Simulation summary

RPBE on rescaled r2SCAN geometries predicts that F hopping between interstitial positions in hexagonal tungsten carbide (#187) (via a kick-out step in which F replaces a lattice C atom) (remark: not checked against measurements; a lower path may have been missed) has a migration energy for three-dimensional diffusion excluding zero-point energy of 3.26 eV and an energy barrier to diffusion in 3D with zero-point vibrational energy from r2SCAN of 3.21 eV.